formula & space group & functional & result \\
\hline
RbNaZn2Sb2 & P-3m1, trigonal & DFT-r2SCAN & total magnetic moment per atom 0.00 μB/atom \\
CuMg2GaS4 & I-42m, tetragonal & r2SCANh & average volume per atom 20.6 Å3/atom \\
KCN & Imm2, orthorhombic & DFT-HSE06 & calculated minimum direct band gap 7.55 eV \\
BaRuSi & P4/nmm, tetragonal & DFT-PBE & calculated density 5.04 g/cm3; ΔE vs. competing phases -25 meV per atom; energy of cohesion 4.96 eV atom⁻¹; density of states at the Fermi level 0.59 per eV per atom \\